First-principles data

Sc4Ir2Si in #166 by MACE-MPA-0 (machine-learned potential) (remark: without LO-TO splitting) → highest zone-center phonon 268 cm-1
BaLaS2F in #129 by PBEsol (remark: without LO-TO splitting) → highest zone-center phonon 365 cm-1
La3FeGa3Ge2 in #189 by PBEsol (remark: without LO-TO splitting) → highest zone-center phonon 183 cm-1
TlAsSe3 in #4 by PBEsol (remark: without LO-TO splitting) → highest zone-center phonon 272 cm-1